{"compound": "N₂H₈AtCl", "space_group": "F-43m", "method": "DD-r2SCANH", "computed E_g [eV]": 6.0}